Experiment gives Na3Sb (P63/mmc) a band gap of 1.1 eV (hexagonal, Na3As type, n-type). According to GW (G0W0@PBE), hexagonal Na3Sb [P63/mmc] has a computed minimum vertical band gap of 0.999 eV. According to LDA, AgNO3 [R-3c] (on the lattice of NaNO3) (remark: doubtful) has a conduction-band effective mass of 2.92 m0.